Simulation summary

Crystal  Space group  Functional  Result
Ba2TaMoN5  Cmc2_1, #36  r2SCAN meta-GGA  phonon cutoff frequency 947 1/cm; highest zone-center longitudinal optical phonon frequency 947 1/cm; average phonon frequency 337 1/cm; Debye temperature θD from the average phonon frequency 647 K; width of the largest phonon bandgap 50 1/cm; zero-point energy correction 62.7 meV/atom
beta-NiB4O7  -  r2SCAN+U  average on-site IFC (Ni) 229 N/m; average on-site IFC (B) 500 N/m; average on-site IFC (O) 433 N/m